RPBE//rev-vdW-DF2 predicts that the H-transfer step from adsorbed BH3 to the Rh(100) surface, BH3* → BH2* + H* (remark: not checked against measurements) has a reaction energy E_rxn, non-interacting separate adsorbates of -0.39 eV.